Task: estimate the RPBE result for the (0001) surface of Pd2Ga3 in P-3m1.
Answer: ΔE_H (RPBE) 0.19 eV

Task: estimate the RPBE result for the (0001) surface of ThUAl6 in P-6m2.
Answer: ΔE_H (RPBE) -0.33 eV